NbMo (Pm-3m), 1 + 1 superlattice
functional: GGA-PBE
incompressibility: 217 GPa

hexagonal Ag5Sr (P6/mmm)
functional: GGA-PBEsol
electrical resistivity at 300 K: 7 uOhm cm